Computed values

crystal & symmetry & method & remark & mean electron effective mass [electron masses] \\
\hline
SbSe$_{2}$S$_{3}$F & P1 & rVV10 & doubtful & 1.01 \\
Sn$_{6}$SeTe$_{5}$ & C2/m & TASK & doubtful: the gap is so narrow that the bands may be inverted & 0.12 \\
LiScPtSi & F$\bar{4}$3m & WC & doubtful & 0.92 \\
Na$_{2}$TlBiIBr$_{5}$ & P1 & vdW-DF-C09 & doubtful & 0.90 \\
Cu$_{2}$CdSiS$_{2}$Se$_{2}$ & C2 & HLE17 & - & 0.21 \\
ordered LiInSe$_{1.5}$Te$_{0.5}$ & C2 & LDA & - & 0.20 \\
CaGeSeO$_{6}$ & P312 & GGA-PBEsol & - & 0.56 \\
CsLuScF$_{7}$ & Amm2 & TASK & doubtful & 4.86 \\
KInS$_{2}$ & P3m1 & AM05 & - & 0.22 \\
PbCd$_{3}$SSe$_{3}$ & Pmm2 & LDA & - & 0.47 \\
B$_{4}$N$_{3}$P & Cm & GGA-PBEsol & - & 0.34 \\
NaRbK$_{2}$OI$_{2}$ & I4mm & r²SCAN & - & 0.36 \\
CaAcGaO$_{4}$ & I4mm & r2SCAN+D3(BJ) & - & 0.56 \\
MgCd4S5 & R3m & vdW-DF2 & - & 0.12 \\
IrAgK$_2$Cl$_6$ & P-3m1 & SCAN & - & 1.26 \\
BaPtSeO$_{6}$ & P312 & MS1 & - & 1.05 \\
CdGa4P4Se & R3m & GGA-PBEsol & - & 0.10 \\
Na$_{2}$LiGaI$_{4}$ & I4/mmm & r²SCAN & - & 0.28 \\
MgSnF$_{6}$ & Fm$\bar{3}$m & MS1 & - & 0.62 \\
InAl$_{6}$P$_{4}$Sb$_{3}$ & Cm & r2SCAN+rVV10 & - & 0.34 \\
Na$_{4}$AgI$_{5}$ & Immm & mTASK & - & 0.94 \\
Zn$_{2}$Zr$_{3}$O$_{8}$ & C2/m & HSE & - & 0.68 \\
Al$_{6}$N$_{5}$P & P31m & EV93 & - & 0.31 \\
Sr$_{4}$GeSe$_{5}$ & I4 & r²SCAN & doubtful & 0.44 \\